Mg2Pd2Zn15 (space group R-3m) / DFT-r2SCAN / mean Bader basin volume (Mg) 7.1 Å³ / mean Bader basin volume (Pd) 19.6 Å³ / mean Bader basin volume (Zn) 15.6 Å³
Rh2SbO6 (space group P42/mnm) / DFT-r2SCAN / mean Bader basin volume (Rh) 11.2 Å³ / mean Bader basin volume (Sb) 9.2 Å³ / mean Bader basin volume (O) 11.1 Å³
VSb3(PO4)4 (space group Pm) / r²SCAN+U / mean Bader basin volume (V) 9.4 Å³ / mean Bader basin volume (Sb) 17.5 Å³ / mean Bader basin volume (P) 2.8 Å³ / mean Bader basin volume (O) 15.5 Å³
C16H18ClN3O2 (space group P-1) / r²SCAN+rVV10 / mean Bader basin volume (C) 9.8 Å³ / mean Bader basin volume (H) 5.0 Å³ / mean Bader basin volume (O) 20.6 Å³ / mean Bader basin volume (N) 13.4 Å³ / mean Bader basin volume (Cl) 34.9 Å³
CrH2P3O10·2H2O (space group P2/c) / r²SCAN+U+rVV10 / mean Bader basin volume (Cr) 7.4 Å³ / mean Bader basin volume (H) 1.8 Å³ / mean Bader basin volume (P) 2.8 Å³ / mean Bader basin volume (O) 16.4 Å³
cadmium indium plutonium bromide CdInPuBr6 (space group P-31c) / r²SCAN+U / mean Bader basin volume (Cd) 17.2 Å³ / mean Bader basin volume (In) 33.1 Å³ / mean Bader basin volume (Pu) 21.8 Å³ / mean Bader basin volume (Br) 41.2 Å³
intermetallic Ba6NiAg (space group P-31c) / DFT-r2SCAN / mean Bader basin volume (Ba) 52.2 Å³ / mean Bader basin volume (Ni) 48.7 Å³ / mean Bader basin volume (Ag) 55.5 Å³
SrNiO3 (space group Pm-3m) / r²SCAN+U / mean Bader basin volume (Sr) 15.0 Å³ / mean Bader basin volume (Ni) 7.0 Å³ / mean Bader basin volume (O) 11.4 Å³
yttrium manganese aluminum carbide Y2Mn4Al3C3 (space group C2/c) / DFT-r2SCAN / mean Bader basin volume (Y) 14.1 Å³ / mean Bader basin volume (Mn) 12.0 Å³ / mean Bader basin volume (Al) 18.3 Å³ / mean Bader basin volume (C) 11.8 Å³
NiAl (space group Pmmn) / DFT-r2SCAN / mean Bader basin volume (Ni) 17.8 Å³ / mean Bader basin volume (Al) 6.0 Å³
intermetallic Ni2PdGa (space group P4/mmm) / DFT-r2SCAN / mean Bader basin volume (Ni) 11.4 Å³ / mean Bader basin volume (Pd) 15.4 Å³ / mean Bader basin volume (Ga) 11.3 Å³
C13H13BrN2O2 (space group P21) / r²SCAN+rVV10 / mean Bader basin volume (C) 9.1 Å³ / mean Bader basin volume (H) 6.0 Å³ / mean Bader basin volume (O) 15.5 Å³ / mean Bader basin volume (N) 18.0 Å³ / mean Bader basin volume (Br) 35.3 Å³
intermetallic YPd3Au4 (space group I4/mmm) / DFT-r2SCAN / mean Bader basin volume (Y) 13.1 Å³ / mean Bader basin volume (Pd) 16.5 Å³ / mean Bader basin volume (Au) 19.3 Å³
intermetallic La2NiSn (space group Pnma) / DFT-r2SCAN / mean Bader basin volume (La) 26.1 Å³ / mean Bader basin volume (Ni) 19.4 Å³ / mean Bader basin volume (Sn) 40.9 Å³
tantalum nickel boride TaNiB3 (space group Cmcm) / DFT-r2SCAN / mean Bader basin volume (Ta) 10.9 Å³ / mean Bader basin volume (Ni) 9.7 Å³ / mean Bader basin volume (B) 7.7 Å³
lanthanum palladium phosphide LaPd8P2 (space group C2/m) / DFT-r2SCAN / mean Bader basin volume (La) 20.1 Å³ / mean Bader basin volume (Pd) 16.5 Å³ / mean Bader basin volume (P) 13.3 Å³